Simulation summary

Si(100)-(2×1), with one H on each dimer atom, etch step (*Si)2(*SiH)SiH + HF(g) + H2O(g) → (*Si)2SiHF + *SiH2 + H2O(g) (HF breaking the Si-Si dimer bond, with H2O as the proton's relay), 1.18 nm² cell by ωB97M-V//r2SCAN+rVV10 (remark: r2SCAN+rVV10 missed its lab check on barriers) -> E(TS) − E(adsorbed state) 1.36 eV, ΔETS (relative to the separated reactants) 0.70 eV, reverse reaction barrier with the products still adsorbed 2.25 eV
α-cristobalite SiO2(101) surface with a single-silanol density of 4.9 nm⁻², reaction O-H* + SiPh(OMe)3 → O-Si(OMe)3* + C6H6 (first ligand exchange), 1.63 nm² cell by RPBE//r2SCAN+rVV10 (remark: r2SCAN+rVV10 missed its lab check on barriers) -> barrier height referenced to the adsorbed state 1.98 eV, energy of the transition state above the separated reactants 2.08 eV, reverse activation barrier measured from the adsorbed final state 2.73 eV, overall barrier height, largest energy difference between any state and a later, higher one, counting desorption 2.08 eV